Computed values

compound; system; theory; remark; impurity segregation energy with respect to the substitutional position in bulk Cu (negative = attractive) [eV]
Na-doped Cu Σ5 (310)[001] symmetric tilt grain boundary (fcc); solute on the Cu site 1.6 Å away from the interface plane, boundary area of 0.81 nm² per solute atom; DFT (r2SCAN); this method missed its lab check; -0.51